First-principles data

Q: What does DFT (PBEsol) give for C incorporated on the N sublattice (site 4 of 4) in Ge$_{2}$N$_{4}$Si (R3m, no. 160) (12.5% C substitution)?
A: The unit-cell edge length a is 5.707 Å, the c-axis lattice parameter is 14.26 Å, the average bond length at the dopant site (4 nearest neighbors) is 1.955 Å and the relative change in mean atomic volume is 1.992 %.

Q: What does DFT-LDA give for a (110)-oriented CoCuFe$_{2}$ surface (Pmmm, no. 47) (8.0 Å thin film)?
A: The average nearest-neighbor distance is 2.384 Å, the film thickness t from the outermost nuclear positions is 6.151 Å and the separation of the closest pair of atoms is 2.341 Å.